When a free-standing (110) film of 10 cation layers cut from zinc blende (F-43m) AlN (orientation referred to a 4.4 Å × 4.4 Å × 4.4 Å cell, 2×2 periodic cell, after adsorption of 3 H2O per 54 Å² on each face) is calculated with r2SCAN+rVV10 (remark: not checked against measurements), the energy with respect to bulk wurtzite (P63mc) and gas-phase H2O at 0 K is -25.5 meV per cation and the energy of the crystal that it was cut from relative to the bulk wurtzite (P63mc) phase is 47.6 meV per cation.

We ran one-shot HSE06 on r2SCAN+rVV10 orbitals and geometries on a free-standing (10-10) film of 6 cation layers cut from wurtzite (P63mc) GaN (2×1 cell, with 1 H2O taken up on each face per 33 Å² cell) (remark: not checked against measurements) and found that its energy with respect to bulk wurtzite (P63mc) and gas-phase H2O at 0 K is 111.9 meV per cation.

When a substrate-free film of 10 cation layers cut parallel to (11-20) from a wurtzite-type ZnO crystal (P63mc) (2 H2O(ads) per side per cell, cell area 29 Å²) is calculated with r2SCAN on r2SCAN+rVV10 geometries (remark: not checked against measurements), the energy with respect to bulk wurtzite (P63mc) and gas-phase H2O at 0 K is -41.6 meV per cation.